DFT results

Rb<sub>3</sub>CaHg<sub>2</sub>Cl<sub>9</sub> [P-3m1] by r2SCAN+rVV10 -> ΔE<sub>hull</sub> 43 meV/atom, cohesive energy per atom 3.02 eV/atom, density 3.83 g/cm³, formation energy E<sub>f</sub> calculated with spin–orbit coupling (SOC) -1.817 eV/atom